{"formula": "Cs₂CuAlCl₆", "sg": "No. 225", "case": "at the lattice parameters of Cs₂CuAlBr₆", "xc": "GGA-PBE", "remark": "doubtful", "directionally averaged hole effective mass (harmonic mean) [mₑ]": 3.375}
{"formula": "Sn₄Se₅S₃", "sg": "No. 8", "case": "under biaxial strain of +1% in the (010) plane", "xc": "GGA-PBEsol", "remark": "doubtful: the gap is so narrow that the bands may be inverted", "m_e* [mₑ]": 0.31}